DFT results

formula  symmetry  functional  result  experiment
Cu2SeBr3  C2/m  HSE06 hybrid DFT  sizes of the largest moments within atomic spheres (Cu) 0.34 μB; sizes of the largest moments within atomic spheres (Br) 0.10 μB  -
tetragonal YPd4AuAl2  I4/mmm  r2SCAN meta-GGA  elastic constant (C11) 209 GPa; elastic constant (C12) 120 GPa; elastic constant (C13) 111 GPa; elastic constant (C33) 207 GPa; elastic constant (C44) 64.7 GPa; elastic constant (C66) 66.6 GPa  -
monoclinic Mg2HfNbN4  P2/m  r2SCAN meta-GGA  colour CIELAB (L*) 49; colour CIELAB (a*) -1; colour CIELAB (b*) -21; colour CIELAB (C*) 21  -
tetragonal MgIr2Ge2  P4/nmm  r2SCAN meta-GGA  reflectance (450 nm) 55 %; reflectance (550 nm) 53 %; reflectance (633 nm) 54 %; reflectance (650 nm) 55 %  -
LiInSe2  R-3m  r2SCAN meta-GGA  energy above hull 65 meV/atom; cohesive energy 3.24 eV/atom; density 5.35 g/cm³  LiInSe2 (orthorhombic, Pna21): density 4.47 g/cm³
monoclinic SrBe2F6  C2/c  r2SCAN meta-GGA  mean Bader basin volume (Sr) 16.9 Å³; mean Bader basin volume (Be) 1.3 Å³; mean Bader basin volume (F) 13.9 Å³  -
orthorhombic Ti2Co2In  Immm  r2SCAN meta-GGA  field gradient Vzz (Ti) -1.65 ×10²¹ V/m²; field gradient's asymmetry (Ti) 0.59; quadrupole coupling size (Ti) 9.86 MHz; highest NQR line (Ti) 2.03 MHz; field gradient Vzz (Co) 1.96 ×10²¹ V/m²; field gradient's asymmetry (Co) 0.56  -
Sr6In5Ga  Cmmm  r2SCAN meta-GGA  colour CIELAB (L*) 79; colour CIELAB (a*) 9; colour CIELAB (b*) -6; colour CIELAB (C*) 10  -